Crystal	Method	Thermal ionization energy of the first trapped electron [eV]	Optical detrapping energy of the first captured electron [eV]	Effective electron correlation energy U [eV]
defect cluster of two Sn impurities and one adjacent vacancy (CN = 4 vacant site) in polar-phase HfO2 with Δμ(O) = −3.9 eV	VASP (PBEsol, Makov-Payne)	2.35	3.54	-0.368